First-principles data

Pt_Ni (8-fold site) in rhombohedral intermetallic Ti3Ni4 (R-3) (x_Pt = 12.5%) was studied in PBE, where its mean density of states in a window of roughly ±0.4 eV centred on EF equals 0.932 states/eV per atom.
a thortveitite-type Cd2V2O7(110) slab (16.3 Å thick film) was studied in rSCAN, where its conduction band minimum below the vacuum level equals 4.65 eV.
Within Stillinger-Weber (force field), tetragonal Cd5S2Se2Te (I-4m2) is found to have a lowest Γ-point phonon frequency excluding acoustic modes (imaginary reported as negative) of 53.21 cm⁻¹.
Within PBE, a trigonal ordered InP0.5Sb0.5(11-20) slab (P3m1) (4.4 Å thick film) is found to have a VBM depth below vacuum of 5.22 eV.
Within vdW-DF-cx, the (0001) surface of hexagonal-diamond Ge (P63/mmc) (9.9 Å film, hydrogen-capped) is found to have a VBM depth below vacuum of 4.35 eV.
A neutral In-on-Sb antisite (site 1 of 2) in In3PSb2 (P3m1) (24-atom cell) was studied in PBE, where its mean outward displacement of first-shell atoms from the defect site equals 0.016 Å and its max. displacement of host atoms equals 0.073 Å.
monoclinic intermetallic Pt2NiCd (C2/m) was studied in PBE, where its mean density of states in a window of roughly ±0.2 eV centred on EF equals 1.081 states/eV per atom and its mean magnitude of the group velocity on the Fermi surface equals 3.057 10⁵ m/s.
Within PET-OMAD-S (machine-learned potential), monoclinic HfZrTi2Nb2N6 (C2) is found to have an ω_max(Γ) of the simulation cell of 638.5 cm⁻¹ and a ΔH_mix relative to ZrTiNbN3 (Imm2) and HfTiNbN3 (Imm2) of -0.287 meV per atom.
Within LDA, Ga_Tl in antiperovskite Y3TlC (Pm-3m) (site fraction 1/8) (remark: doubtful: it includes the strain energy of another functional's geometry) is found to have a ΔE_sub of 0.37 eV.
Within PBEsol, the (100) surface of Sc5InN6 (C2/m) (9.5 Å film) is found to have a conduction band minimum below the vacuum level of 3.01 eV.
Within optB88-vdW, a β-Li3Sb(110) slab (9.3 Å thick film) is found to have a VBM depth below vacuum of 3.98 eV. Experiment gives Li3Sb (α, Na3As type, P63/mmc) an ionisation energy of 3.9 eV (photoemissive threshold).
Within MACE-MPA-0 (machine-learned potential), rock-salt TaC is found to have a bulk modulus of 385 GPa. In experiments on it, the bulk modulus is 330 GPa.
Within HSE06, a rhombohedral SrMgSeTe(11-20) slab (R3m) (8.7 Å thick film) is found to have a calculated Eg (direct) of 2.593 eV.
Within HSE06@PBE, a freestanding sheet of monoclinic ordered SnS1.5Se0.5 (Pm) (layer count 1) is found to have a calculated electronic band gap of 1.78 eV.
Within r2SCAN, the (100) surface of ThCo2Si2 (I4/mmm) (4.0 Å film) (remark: doubtful: it includes the strain energy of another functional's geometry) is found to have a surface formation energy of 2.02 J/m².
The (0001) surface of Re3Ni (P63/mmc) (8.7 Å film) was studied in PW91, where its mean density of states in a window of roughly ±0.2 eV centred on EF equals 0.616 states/eV per atom.
Within r2SCAN, a neutral Mn vacancy in ilmenite-type MnSnO3 (R-3) (40-atom cell) is found to have a calculated largest spacing between adjacent energy levels near the Fermi level of 0.637 eV and a calculated HOMO-LUMO energy gap ΔEHL of 0.214 eV.
rhombohedral Zn2SnGeO6 (R3) was studied in PBE+D3(BJ) (remark: doubtful: it includes the strain energy of another functional's geometry), where its ΔEf equals -1.59 eV/atom.
The (11-20) surface of Cd2HgSeTe2 (P3m1) (4.5 Å film) was studied in HSEsol, where its calculated electronic band gap equals 2.43 eV.
V_O⁰ in corundum-type Ga2O3 (40-site supercell) was studied in LDA, where its mean outward displacement of first-shell atoms from the defect site equals -0.088 Å and its max. displacement of host atoms equals 0.297 Å.
a cubic intermetallic TaMn2Al(110) slab (Fm-3m) (6.3 Å thick film) was studied in PBEsol, where its average nearest-neighbour interatomic distance equals 2.537 Å, its film thickness (nucleus to nucleus) equals 4.339 Å and its closest atom–atom distance equals 2.519 Å.
tetragonal ordered Hf0.5Ti0.5O2 (I41md) was studied in HSE06, where its calculated electronic band gap equals 3.96 eV. As measured, Hf0.5Ti0.5O2 (orthorhombic, Pbcn) has an optical gap of 3.42 eV (film, annealed, indirect allowed transition, XPS Hf:Ti 0.38:0.62, optical absorption).
triclinic intermetallic Li9Al4 (P-1) was studied in PBE, where its a-axis lattice constant equals 4.464 Å, its b-axis length equals 5.360 Å and its cell length c equals 9.589 Å.
Within PBEsol, rhombohedral Ga3Bi3Al2O12 (gallium bismuth aluminum oxide) (R3) is found to have a crystallographic density Dx of 7.249 g cm⁻³, an average nearest-neighbour interatomic distance of 1.960 Å, an a-axis lattice constant of 5.148 Å, a cell length c of 32.40 Å, an average distance from Bi to its 6 nearest neighbors of 2.612 Å and an average distance from Ga to its 6 nearest neighbors of 2.018 Å.